1. β-Si3N4(0001) with 6.0 OH and 6.0 NH per nm², carrying the product of O-H* + Ru(tmm)(CO)3 → O-Ru(CO)3(tmm·H)*, reaction Ru(CO)3(tmm·H)* + H2 → RuH(CO)3* + tmm·H2, at a gas pressure of 10 Pa, in a 1.50 nm² simulation cell: transition-state theory on rev-vdW-DF2//r²SCAN+rVV10 (remark: not checked against measurements; the slab has a lower form; with estimated vibrations) common logarithm of the net per-site reaction rate in s⁻¹ at 150 °C, competition from other reactions ignored -11.1, common logarithm of the net per-site reaction rate in s⁻¹ at 250 °C, competition from other reactions ignored -8.4, common logarithm of the net per-site reaction rate in s⁻¹ at 350 °C, competition from other reactions ignored -6.6, common logarithm of the net per-site reaction rate in s⁻¹ at 450 °C, competition from other reactions ignored -5.3
2. amorphous Al₂O₃ with 7.2 OH/nm², reaction O-H* + SiMe3(OMe) → O-SiMe3* + MeOH (SiMe3(OMe) = methoxytrimethylsilane), at a gas pressure of 10 Pa, in a 1.11 nm² simulation cell: transition-state theory on ωB97M-V//r²SCAN+rVV10 (remark: r2SCAN+rVV10 missed its lab check on sticking probabilities; crowded by its periodic images; one patch of a glass that a learned potential made; the slab has a lower form) common logarithm of the net per-site reaction rate in s⁻¹ at 150 °C, competition from other reactions ignored -4.2, common logarithm of the net per-site reaction rate in s⁻¹ at 250 °C, competition from other reactions ignored -3.8, common logarithm of the net per-site reaction rate in s⁻¹ at 350 °C, competition from other reactions ignored -3.5, common logarithm of the net per-site reaction rate in s⁻¹ at 450 °C, competition from other reactions ignored -3.3
3. amorphous HfO₂ with 6.7 OH/nm², reaction OH* + Hthd → thd* + H2O (Hthd = 2,2,6,6-tetramethyl-3,5-heptanedione (enol)), at a gas pressure of 10 Pa, in a 2.39 nm² simulation cell: transition-state theory on r²SCAN+rVV10 (remark: this method missed its lab check on sticking probabilities; no saddle was found; one patch of a glass that a learned potential made; other bonds change too; with estimated vibrations) common logarithm of the net per-site reaction rate in s⁻¹ at 150 °C, competition from other reactions ignored 3.2, common logarithm of the net per-site reaction rate in s⁻¹ at 250 °C, competition from other reactions ignored 4.2, common logarithm of the net per-site reaction rate in s⁻¹ at 350 °C, competition from other reactions ignored 4.2, common logarithm of the net per-site reaction rate in s⁻¹ at 450 °C, competition from other reactions ignored 4.1
4. bare Mo(110) surface, reaction Mo(CO)6 → Mo(CO)5* + CO* at a full inhibitor layer of 2,2,6,6-tetramethyl-3,5-heptanedione (enol) (bound by Hthd → C11H19O2* + ½ H2; 1.3 per nm²), at a gas pressure of 10 Pa, in a 1.54 nm² simulation cell: transition-state theory on optB88-vdW//r²SCAN+rVV10 (remark: not checked against measurements; from a constrained structure, not a true saddle; the rate leaves out the wait in a deeper state, so may be far too fast; the top may be a constrained point on the way into the layer; with estimated vibrations) common logarithm of the net per-site reaction rate in s⁻¹ at 150 °C, competition from other reactions ignored 3.5, common logarithm of the net per-site reaction rate in s⁻¹ at 250 °C, competition from other reactions ignored 2.5, common logarithm of the net per-site reaction rate in s⁻¹ at 350 °C, competition from other reactions ignored 1.9
5. silicon (100) surface, 2×1 dimer reconstruction, with one chlorine atom on each dimer atom, reaction HfCl4 → HfCl4 (which only trades Cl with the surface, and is left with no bond to it), at a gas pressure of 10 Pa, in a 1.18 nm² simulation cell: transition-state theory on rev-vdW-DF2//r²SCAN+rVV10 (remark: this method missed its lab check on sticking probabilities; a product has no bond to the surface, and might desorb; the product can fall back, so it assumes a further step that takes 1 s) common logarithm of the net per-site reaction rate in s⁻¹ at 150 °C, competition from other reactions ignored -9.9, common logarithm of the net per-site reaction rate in s⁻¹ at 250 °C, competition from other reactions ignored -10.4, common logarithm of the net per-site reaction rate in s⁻¹ at 350 °C, competition from other reactions ignored -10.6, common logarithm of the net per-site reaction rate in s⁻¹ at 450 °C, competition from other reactions ignored -10.8
6. clean TiN(100), reaction Mo(NtBu)2(NMe2)2 → Mo(NtBu)2(NMe2)* + NMe2* (Mo(NtBu)2(NMe2)2 = bis(tert-butylimido)bis(dimethylamido)molybdenum) at a full inhibitor layer of butanethiol (bound by BuSH → C4H9S* + ½ H2; 5.6 per nm²), at a gas pressure of 10 Pa, in a 1.78 nm² simulation cell: transition-state theory on optB88-vdW//r²SCAN+rVV10 (remark: not checked against measurements; a surface atom is drawn up, over an unknown barrier; from a constrained structure, not a true saddle; its electronic state is in doubt; the final products' energy is unknown; the reference layer relaxed to a lower form; with estimated vibrations) common logarithm of the net per-site reaction rate in s⁻¹ at 150 °C, competition from other reactions ignored -70.5, common logarithm of the net per-site reaction rate in s⁻¹ at 250 °C, competition from other reactions ignored -58.4, common logarithm of the net per-site reaction rate in s⁻¹ at 350 °C, competition from other reactions ignored -50.2
7. a-MoO₃ with 4.1 OH/nm² (Mo native oxide model), reaction C6H11O* + H* → C6H12O at a full inhibitor layer of 3-hexyne (bound by hexyne + H* → C6H11*; 2.7 per nm²), 1.46 nm² periodic slab model: transition-state theory on HSE06-D3(BJ)//r²SCAN+rVV10 (remark: r2SCAN+rVV10 missed its lab check on layers' densities and losses; one patch of a glass that a learned potential made; the loss may only thin the layer; the reference surface relaxed to a lower form) common logarithm of the net per-site reaction rate in s⁻¹ at 150 °C, competition from other reactions ignored -10.0, common logarithm of the net per-site reaction rate in s⁻¹ at 250 °C, competition from other reactions ignored -4.4, common logarithm of the net per-site reaction rate in s⁻¹ at 350 °C, competition from other reactions ignored -0.7, common logarithm of the net per-site reaction rate in s⁻¹ at 450 °C, competition from other reactions ignored 2.0
8. amorphous SiO₂ with 4.1 OH/nm², reaction APTES → SiC9H23NO3(H)* (in which the surface's O-H bond parts, with what it took from the surface in brackets; APTES = (3-aminopropyl)triethoxysilane), at a gas pressure of 10 Pa, in a 1.45 nm² simulation cell: transition-state theory on r²SCAN+rVV10 (remark: this method missed its lab check on sticking probabilities; no saddle was found; one patch of a glass that a learned potential made; the product can fall back, so it assumes a further step that takes 1 s; the slab has a lower form) common logarithm of the net per-site reaction rate in s⁻¹ at 150 °C, competition from other reactions ignored 4.0, common logarithm of the net per-site reaction rate in s⁻¹ at 250 °C, competition from other reactions ignored 0.2, common logarithm of the net per-site reaction rate in s⁻¹ at 350 °C, competition from other reactions ignored -2.7, common logarithm of the net per-site reaction rate in s⁻¹ at 450 °C, competition from other reactions ignored -4.8